Simulation summary

crystal & space group & case & functional & remark & result \\
\hline
ZrWN2 & P-6 & Hf substituting for Zr (3-fold site), 11.1% Hf & GGA-PBEsol & - & electronic DOS in a window of about ±0.4 eV centered on the Fermi energy 0.161 states/eV per atom \\
rhombohedral Pb$_8$Se$_5$Te$_3$ & R-3m & substitutional Li on the Pb site (site 2 of 4), 12.5% Li & HSE & - & theoretical largest energy gap near the Fermi level 0.644 eV; theoretical HOMO-LUMO energy gap ΔE$_{HL}$ 0.000 eV \\
ZrSe2 & Pca21 & Cl substituting for Se (4-fold site), 1 in 16 & SevenNet-0 (machine-learned potential) & - & energy of substitution -0.39 eV \\
tetragonal BaCaRh$_2$Ge$_2$ & P4mm & substitutional As on the Ge site (site 2 of 2), 1 in 8 & GGA-PBEsol & doubtful: the average over energy may be far from the value at the Fermi level itself, and can even change the other way & electronic DOS in a window of about ±0.4 eV centered on the Fermi energy 0.532 states/eV per atom \\
tetragonal Ca$_3$Mg$_4$Sc & P4/mmm & (1 1 0) surface plane, 10.7 Å film & r²SCAN & - & vacuum work function 3.26 eV \\
tetragonal Y$_5$Ru$_4$Ni & P4/mmm & (1 1 0) surface plane, 4.8 Å film & HISS & - & theoretical energy gap 0.00 eV \\
trigonal TaNb$_4$VC$_3$ & P3m1 & substitutional Si on the C site (next to 3 Nb and 3 V), 1 in 12 & r²SCAN+rVV10 & - & electronic DOS in a window of about ±0.4 eV centered on the Fermi energy 0.466 states/eV per atom \\
trigonal VSiC$_2$ & P3m1 & neutral C-site vacancy (site 1 of 6), 48-atom cell & LDA & - & electronic DOS in a window of about ±0.4 eV centered on the Fermi energy 0.410 states/eV per atom \\